DFT results

crystal, system, method, remark, quadrupole coupling C_Q of ⁷¹Ga [MHz]
amorphous InGaZnO4 (cooled at 270 K/ps), "Ga atom (bonded to 4 O; 3.50 Å from the defect) at an O vacancy (charge +2; the missing O was bonded to 3 In; nearest metals In at 2.3 Å, In at 2.5 Å, In at 2.7 Å, In at 3.2 Å and Ga at 3.5 Å)", LAK on r2SCAN geometries, such values missed their lab check; a learned potential made the glass, 19.8